Computed values

r²SCAN predicts that MgCd2Zn2O5 (space group #160) has a frequency of the lowest Γ-point optical mode (negative values denote imaginary frequencies) of 32.36 1/cm.
GGA-PBEsol predicts that Sc2GaAlN4 (space group #12) has a compression modulus of 226 GPa.
PET-OMat-S (machine-learned potential) gives Ag2CuAl9 (space group #164) a C44 of 14.73 GPa, a Poisson's ratio (Hill) of 0.455, a longitudinal wave velocity of the polycrystalline aggregate of 4.397 km s⁻¹, an aggregate shear-wave velocity V_S of 1.267 km s⁻¹ and a Debye temperature (elastic) of 169.7 K.
r²SCAN gives wurtzite MgTe (+3% shear strain between [11-20] and [1-100]) an average nearest-neighbor distance ⟨d_NN⟩ of 2.793 Å, a distance from tellurium to the closest atom in its first coordination shell of 2.793 Å and a first-shell Te bond distance (max.) of 2.806 Å.